Calculated properties

Calculations on a monovacancy adjacent to substitutional N (V_Ge–N_Ge) in diamond-cubic germanium (at the measured lattice, charge -2, spin 1/2, about Cs symmetry, nucleus: Ge with 4 Ge at 2.46 to 2.53 Å, 2.53 Å from the atom with the most spin, mean of 2 alike) with hybrid DFT (HSE06) (remark: probably depends on the cell's size; sensitive to the k-mesh) yield an atomic spin population (Voronoi partitioning) of 0.073 electrons, a local s-channel spin population (PAW-sphere projection) of 0.009 electrons, a p contribution to the site's PAW-sphere spin magnetisation of 0.033 electrons and an integrated d spin density inside the atomic PAW sphere of 0.002 electrons. Calculations on B on Ga's site next to interstitial Ga in wurtzite GaN (P63mc) (charge 0, spin 1/2, about Cs symmetry, nucleus: N with 1 B at 1.32 Å and 2 Ga at 1.88 Å, with the most spin) with r²SCAN on HSE06 geometries yield an atomic spin population (Voronoi partitioning) of 0.314 electrons. Calculations on Ta incorporated on the Hf sublattice adjacent to Sc incorporated on the Hf sublattice (Ta_Hf–Sc_Hf) in orthorhombic HfO2 (hafnium oxide) (Pca21) (charge -1, spin 1/2, about C1 symmetry, nucleus: Ta with 7 O at 1.98 to 2.33 Å, part of the defect and with the most spin) with DD-PBE0 on HSE06 geometries (remark: the electron may be partly the host's own) yield an atomic spin population (Voronoi partitioning) of 0.702 electrons. Calculations on Mg incorporated on the Ti sublattice adjacent to Mg incorporated on the Ti sublattice (Mg_Ti–Mg_Ti) in rutile titanium dioxide (P42/mnm) (charge -1, spin 1/2, about C1 symmetry, nucleus: Mg with 6 O at 1.90 to 2.07 Å, part of the defect, 2.07 Å from the atom with the most spin) with hybrid DFT (HSE06) (remark: this charge is never the stable one) yield an atomic spin population (Voronoi partitioning) of -0.001 electrons, a local s-channel spin population (PAW-sphere projection) of -0.001 electrons and a p contribution to the site's PAW-sphere spin magnetisation of -0.001 electrons. With r²SCAN on HSE06 geometries, we obtain for Hg incorporated on the Si sublattice (Hg_Si) in zincblende SiGe (an ordered alloy, charge 0, spin 1, about C3v symmetry, nucleus: Ge with 3 Si at 2.37 Å and 1 Hg at 2.49 Å, 4.23 Å from the atom with the most spin) (remark: the ground state is unsure) an atomic spin population (Voronoi partitioning) of 0.005 electrons. With hybrid DFT (HSE06), we obtain for Nb incorporated on the Zr sublattice adjacent to C incorporated on the O sublattice (Nb_Zr–C_O) in monoclinic zirconia (P21/c) (charge 0, spin 1/2, on the O site with 4 Zr at a mean 2.21 Å, about C1 symmetry, nucleus: Zr with 6 O at 2.04 to 2.29 Å and 1 C at 2.38 Å, 2.38 Å from the atom with the most spin) (remark: this charge is never the stable one) an atomic spin population (Voronoi partitioning) of 0.072 electrons, a local s-channel spin population (PAW-sphere projection) of 0.011 electrons, a p contribution to the site's PAW-sphere spin magnetisation of 0.007 electrons, an integrated d spin density inside the atomic PAW sphere of 0.040 electrons and a Nf↑ − Nf↓ in the atom's PAW sphere of 0.001 electrons. With DD-PBE0 on HSE06 geometries, we obtain for Mn on Ga's site in zinc-blende GaP (F-43m) (charge 0, spin 2, about C3v symmetry, nucleus: Mn with 4 P at 2.40 to 2.42 Å, part of the defect and with the most spin) an atomic spin population (Voronoi partitioning) of 4.216 electrons. Calculations on interstitial O adjacent to Si incorporated on the La sublattice (O_i–Si_La) in hexagonal lanthanum oxide (charge 0, spin 1/2, about C1 symmetry, nucleus: La with 7 O at 2.35 to 2.74 Å, 2.64 Å from the atom with the most spin, mean of 2 alike) with r²SCAN on HSE06 geometries (remark: this charge is never the stable one) yield an atomic spin population (Voronoi partitioning) of -0.003 electrons. With DD-PBE0 on HSE06 geometries, we obtain for Mo incorporated on the Al sublattice (Mo_Al) in wurtzite aluminum nitride (charge -1, spin 2, about C1 symmetry, nucleus: Al with 4 N at 1.86 to 1.91 Å, 3.17 Å from the atom with the most spin) an atomic spin population (Voronoi partitioning) of 0.019 electrons. With DD-PBE0 on HSE06 geometries, we obtain for H in an interstitial position adjacent to Hf incorporated on the Y sublattice (H_i–Hf_Y) in cubic yttrium oxide (Ia-3) (charge -1, spin 1/2, on the Y site with 6 O at a mean 2.28 Å, about C1 symmetry, nucleus: Y with 6 O at 2.24 to 2.39 Å, 3.81 Å from the atom with the most spin) an atomic spin population (Voronoi partitioning) of 0.131 electrons. With PBEsol on HSE06 geometries, we obtain for H in an interstitial position adjacent to F incorporated on the O sublattice (H_i–F_O) in tetragonal ZrSiO4 (zirconium silicate) (I41/amd) (charge +1, spin 1/2, about C1 symmetry, nucleus: Zr with 7 O at 2.12 to 2.49 Å and 1 F at 2.35 Å, with the most spin) (remark: this charge is never the stable one) an atomic spin population (Voronoi partitioning) of 0.519 electrons. With hybrid DFT (HSE06), we obtain for F incorporated on the O sublattice adjacent to C incorporated on the O sublattice (F_O–C_O) in HfZrO4 (HZO) (Pc) (polar orthorhombic phase, Hf and Zr in alternate (001) planes, charge -2, spin 1/2, on the O site with 1 Hf and 2 Zr at a mean 2.11 Å and the O site with 2 Hf and 2 Zr at a mean 2.19 Å, about C1 symmetry, nucleus: Hf with 7 O at 2.05 to 2.26 Å, 3.23 Å from the atom with the most spin) an atomic spin population (Voronoi partitioning) of 0.076 electrons, a p contribution to the site's PAW-sphere spin magnetisation of 0.001 electrons and an integrated d spin density inside the atomic PAW sphere of 0.061 electrons. With DD-PBE0 on HSE06 geometries, we obtain for Si on C's site in 3C-SiC (F-43m) (3C polytype, charge +1, spin 1/2, about Cs symmetry, nucleus: Si with 4 Si at 2.16 to 2.24 Å, part of the defect and with the most spin) an atomic spin population (Voronoi partitioning) of 0.236 electrons. With PBEsol on HSE06 geometries, we obtain for Hg incorporated on the Sn sublattice (Hg_Sn) in cassiterite (tin dioxide) (charge 0, spin 1, about D2h symmetry, nucleus: Sn with 6 O at 2.04 to 2.07 Å, 3.23 Å from the atom with the most spin, mean of 2 alike) an atomic spin population (Voronoi partitioning) of 0.000 electrons. Calculations on Te incorporated on the As sublattice adjacent to O incorporated on the As sublattice (Te_As–O_As) in cubic gallium arsenide (charge +1, spin 1/2, about C1 symmetry, nucleus: Ga with 3 As at 2.46 Å, with the most spin) with PBEsol on HSE06 geometries (remark: this charge is never the stable one) yield an atomic spin population (Voronoi partitioning) of 0.283 electrons. With PBEsol on HSE06 geometries, we obtain for In on Si's site next to S on Si's site in diamond cubic Si (Fd-3m) (charge 0, spin 1/2, about C3v symmetry, nucleus: Si with 4 Si at 2.35 to 2.36 Å, 3.86 Å from the atom with the most spin, mean of 3 alike) (remark: probably depends on the cell's size) an atomic spin population (Voronoi partitioning) of 0.009 electrons. Calculations on substitutional Ni (Ni_C) in cubic C (carbon) (Fd-3m) (charge -2, spin 1, about C3v symmetry, nucleus: Ni with 4 C at 1.77 to 1.78 Å, part of the defect and with the most spin) with r²SCAN on HSE06 geometries yield an atomic spin population (Voronoi partitioning) of 1.064 electrons. With r²SCAN on HSE06 geometries, we obtain for Rh incorporated on the Ga sublattice (Rh_Ga) in monoclinic InGaZnO4 (IGZO) (P2/m) (Ga and Zn ordered in rows, charge -1, spin 1/2, about Cs symmetry, nucleus: Zn with 4 O at 1.95 to 1.99 Å, 3.14 Å from the atom with the most spin, mean of 2 alike) an atomic spin population (Voronoi partitioning) of 0.014 electrons. Calculations on Al on Si's site next to Si on Hf's site in HfSiO4 (I41/amd) (charge 0, spin 1/2, about C1 symmetry, nucleus: Si with 4 O at 1.57 to 1.64 Å, 2.77 Å from the atom with the most spin) with PBEsol on HSE06 geometries (remark: a lower, rearranged state exists) yield an atomic spin population (Voronoi partitioning) of -0.001 electrons. Calculations on Pd incorporated on the Mg sublattice (Pd_Mg) in B1 magnesium oxide (charge +1, spin 1/2, about D4h symmetry, nucleus: Pd with 6 O at 2.05 to 2.21 Å, part of the defect and with the most spin) with hybrid DFT (HSE06) yield an atomic spin population (Voronoi partitioning) of 0.612 electrons, a p contribution to the site's PAW-sphere spin magnetisation of -0.004 electrons and an integrated d spin density inside the atomic PAW sphere of 0.617 electrons. With hybrid DFT (HSE06), we obtain for Zr incorporated on the Al sublattice adjacent to Cl incorporated on the O sublattice (Zr_Al–Cl_O) in alpha-alumina (charge +1, spin 1/2, about C1 symmetry, nucleus: Al with 5 O at 1.77 to 2.03 Å and 1 Cl at 2.13 Å, 4.09 Å from the atom with the most spin) an atomic spin population (Voronoi partitioning) of 0.010 electrons, a local s-channel spin population (PAW-sphere projection) of 0.003 electrons, a p contribution to the site's PAW-sphere spin magnetisation of 0.004 electrons and an integrated d spin density inside the atomic PAW sphere of 0.001 electrons. With r²SCAN on HSE06 geometries, we obtain for Cr on Ge's site in rutile GeO2 (P42/mnm) (charge -1, spin 3/2, about D2h symmetry, nucleus: Cr with 6 O at 1.94 to 1.97 Å, part of the defect and with the most spin) an atomic spin population (Voronoi partitioning) of 2.765 electrons. With DD-PBE0 on HSE06 geometries, we obtain for Ni incorporated on the Si sublattice (Ni_Si) in orthorhombic Si2N2O (disilicon dinitride oxide) (Cmc21) (charge -1, spin 3/2, about C1 symmetry, nucleus: Ni with 1 O at 1.78 Å and 3 N at 1.87 to 1.88 Å, part of the defect and with the most spin) an atomic spin population (Voronoi partitioning) of 2.128 electrons.